Simulation summary

CdAg$_2$GeTe$_4$ (space group I-4)
functional: r²SCAN+rVV10
density: 5.97 g/cm³
energy above competing phases: 6 meV/atom
cohesive energy: 2.89 eV/atom

Co$_2$ZrSi$_2$ (space group I4/mmm)
functional: DFT (PBEsol)
density: 6.70 g/cm³
energy above competing phases: -28 meV/atom
states at Fermi level: 0.48 per eV per atom